Computed values

Task: estimate the r2SCAN+rVV10 result for HfO2(010) (Pbca)/tetragonal SrCu2O2(100).
Answer: work of separation 1.79 J/m², shortest distance across 1.84 Å and interface dipole 2.12 eV

Task: estimate the r2SCAN+rVV10 result for hexagonal MoN(10-10)/cubic CdS(100) (remark: this method failed a lab check: work of separation).
Answer: work of separation 1.79 J/m²

Q: What does r2SCAN+rVV10 give for zircon-type HfSiO4(100)/trigonal Pr2O3(0001)?
A: The work of separation is 1.95 J/m², the shortest distance across is 2.01 Å and the interface dipole is 1.40 eV.

Task: estimate the r2SCAN+rVV10 result for face-centered cubic Pb(100)/cubic TaN(100).
Answer: work of separation 1.05 J/m², shortest distance across 2.98 Å and contact potential 0.586 eV

Q: What does r2SCAN+rVV10 give for orthorhombic Pt3Ge2(100)/rhombohedral Sb(0001)?
A: The work of separation is 1.55 J/m², the shortest distance across is 2.56 Å and the contact potential is 0.801 eV.

Task: estimate the r2SCAN+rVV10 result for P4/nmm BiOI(001) on Pm-3m BaSnO3(100).
Answer: work of separation 0.382 J/m², shortest distance across 3.24 Å and interface dipole -0.754 eV

Q: What does r2SCAN+rVV10 give for Pm-3m Ni3Si(110) on Fm-3m Cu(110), fit 3?
A: The work of separation is 4.84 J/m², the shortest distance across is 2.43 Å and the contact potential is -0.369 eV.

Task: estimate the r2SCAN+rVV10 result for tetragonal Ti5Si4(100)/trigonal La2O3(0001) (remark: this method failed a lab check: work of separation).
Answer: work of separation 2.11 J/m²

Task: estimate the r2SCAN+rVV10 result for P42/nmc ZrO2(100) on P-4m2 InGaSb2(100) [zincblende (110)].
Answer: work of separation 0.886 J/m², shortest distance across 1.83 Å and interface dipole -1.43 eV

Q: What does r2SCAN+rVV10 give for Ag(111) on top of TiAl-terminated Ti3AlC(111) (antiperovskite type)?
A: The work of separation is 2.96 J/m², the work of adhesion (at most twice the metal's surface energy) is 2.48 J/m², the contact angle is 0 degrees and the spacing is 2.40 Å.

Q: What does r2SCAN+rVV10 give for orthorhombic NiSi(001)/orthorhombic InPO4(011) (remark: this method failed a lab check: work of separation)?
A: The work of separation is 1.93 J/m².

Q: What does r2SCAN+rVV10 give for rhombohedral Zr3O(0001)/fcc Cu(111), fit 3?
A: The work of separation is 3.95 J/m², the shortest distance across is 2.58 Å and the contact potential is -0.473 eV.

Q: What does r2SCAN+rVV10 give for orthorhombic perovskite BaTiO3(100)/cubic CaTe(100)?
A: The work of separation is 0.668 J/m², the shortest distance across is 2.37 Å and the interface dipole is -0.310 eV.

Task: estimate the r2SCAN+rVV10 result for rhombohedral RbTbS2(0001)/cubic InP(111)A, fit 3.
Answer: work of separation 0.325 J/m², shortest distance across 3.42 Å and interface dipole -1.58 eV

Task: estimate the r2SCAN+rVV10 result for half-Heusler LiAlSi(110)/monoclinic AlWO4(20-1).
Answer: work of separation 1.35 J/m², shortest distance across 1.75 Å and interface dipole -1.73 eV

Q: What does r2SCAN+rVV10 give for 3C-Ag(110)/rhombohedral CaCN2(11-20), fit 3 (remark: this method failed a lab check: work of separation)?
A: The work of separation is 0.696 J/m².